Calculated properties

* calcium magnesium potassium iodide (CaMgK₂I₆) (Pm, no. 6): r2SCAN+rVV10 (remark: without LO-TO splitting) highest zone-center phonon 228 cm-1
* Na₂TlPS₄ (I4̄2m, no. 121): PBEsol static dielectric constant 21.0
* Ba2Sr3CaO6 (C2/m): r2SCAN+D3(BJ) mean electronic relative permittivity 3.704, long-wavelength refractive index (mean over directions) 1.925
* RbCdInCl6 (P312): PBEsol elastic constant C33 15.33 GPa, elastic constant C44 6.51 GPa, Poisson's ratio (Hill average) 0.327, longitudinal speed of sound in a polycrystal 2.819 km/s, transverse speed of sound in a polycrystal 1.430 km/s, elastic Debye temperature 151.9 K
* FeSb2 (I4/mcm): r2SCAN density of states within about 0.2 eV of the Fermi level 0.462 states/eV per atom, spin polarisation near the Fermi level -25.40 %, largest spin moment on one atom 2.848 μB
* ScTiSnN (P-6m2): HISS density of states within about 0.2 eV of the Fermi level 0.390 states/eV per atom
* titanium tin oxide (Ti₂SnO₆) (P3̄1m, no. 162): HSE06 computed smallest direct gap 4.032 eV
* Zr-Ti-Pd compound ZrTiPd (P4/nmm, no. 129): HSE06 computed band gap 0.00 eV
* BaVO₂H (P4/mmm, no. 123): SOGGA (remark: without LO-TO splitting) highest zone-center phonon 967 cm-1
* Mo-Al compound Mo₃Al (Cmcm, no. 63): EAM (force field) (remark: without LO-TO splitting) highest zone-center phonon 301 cm-1
* LiTe₂S (Cm, no. 8): rVV10 density of states within about 0.2 eV of the Fermi level 0.363 states/eV per atom, mean Fermi velocity 3.870 10⁵ m/s
* SiSe₂O₆ (P2₁/c, no. 14): r2SCAN mean electronic relative permittivity 3.258, long-wavelength refractive index (mean over directions) 1.805
* rubidium gold fluoride (Rb₂AuF) (Cmcm, no. 63): r2SCAN+SOC electron effective mass 0.63 m_e
* Y2Se2Te (Immm): r2SCAN volume 32.2 Å³/atom
* cobalt nickel germanide (Co₂NiGe₂) (R3m, no. 160), at 12 GPa: r2SCAN-L volume 11.3 Å³/atom
* Hf4PtRh (P4/mmm): SOGGA density of states within about 0.2 eV of the Fermi level 0.670 states/eV per atom
* lead hafnium zirconium oxide (Pb₂HfZrO₆) (P1, no. 1), at 6 GPa: PBEsol volume 13.6 Å³/atom
* Li₆S₂Se (I4/mmm, no. 139), +1.5% biaxial strain in the (001) plane: LDA+SOC computed band gap 2.90 eV
* BaPbBiTaO₆ (Cm, no. 8): LDA volume 14.9 Å³/atom
* Ni3Ga2Al (P4/mmm): r2SCAN density of states within about 0.4 eV of the Fermi level 0.447 states/eV per atom
* Ca-Zn-Al compound CaZnAl (F4̄3m, no. 216): PET-MAD-S 1.6 (machine-learned potential) formation energy -0.09 eV/atom
* LiTiIrSn (F-43m): PBEsol+DMFT largest lasting moment of a d shell in the paramagnet 0.000 μB, largest instantaneous moment of a d shell 1.605 μB
* cadmium(II) selenide (CdSe) (P4₂/mnm, no. 136): r2SCAN lowest optical phonon at the zone centre (negative if imaginary) 11.33 cm⁻¹, mean lattice thermal conductivity at 300 K 2.744 W/(m K), lattice thermal conductivity along the c axis at 300 K 3.229 W/(m K), mean lattice thermal conductivity at 300 K with a single isotope of each element 2.774 W/(m K) [experiment: CdSe (hexagonal, P63mc): thermal conductivity = 6.9 W/(m K) (single crystal, along c, undoped); CdSe (wurtzite, P63mc): thermal conductivity = 6.2 W/(m K) (single crystal)]
* In₂GaTeSe₂ (P3m1, no. 156), -1.6% uniaxial strain along [11-20]: r2SCAN+D3(BJ) (remark: without LO-TO splitting) highest zone-center phonon 260 cm-1
* ordered Mg₀.₅Zn₀.₅O (R3m, no. 160), -2% biaxial strain in the (0001) plane: PBEsol (remark: without LO-TO splitting) highest zone-center phonon 560 cm-1
* Rb6OTe2 (P-3m1): PBEsol shear modulus (Hill average) 9.35 GPa, Young's modulus (Hill average) 23.44 GPa, elastic constant C11 30.00 GPa, elastic constant C12 7.72 GPa, elastic constant C13 10.21 GPa
* CdZn5S4Se2 (P3m1): HSE06 computed smallest direct gap 2.502 eV
* Ti-W-Au compound Ti₅WAu₂ (P4̄m2, no. 115): PET-OMat-S (machine-learned potential) (remark: without LO-TO splitting) highest zone-center phonon 320 cm-1
* calcium gold copper silicide (CaAuCuSi₂) (I4̄m2, no. 119): MACE-MPA-0 (machine-learned potential) bulk modulus 92 GPa
* cadmium mercury zinc telluride (CdHg₂ZnTe₄) (P4̄m2, no. 115): HISS+SOC volume 32.9 Å³/atom
* MoSiGe (P3212), at 6 GPa: PBEsol (remark: without LO-TO splitting) highest zone-center phonon 371 cm-1
* chalcopyrite beryllium silicon nitride, at 2.5 GPa: mBJ computed smallest direct gap 5.140 eV